LDA on r2SCAN+rVV10 geometries predicts that an isolated slab with 2 metal-atom layers built from bulk ferroelectric Pca21 ZrO2 in the (111) orientation (polarization along c, 1 OH⁻ adsorbed on the positive surface and 1 H⁺ on the negative surface per 46 Å² cell) (remark: not checked against measurements; sensitive to the arrangement of H) has a vacuum level at the polarization's positive face minus that at its negative face of 0.31 eV.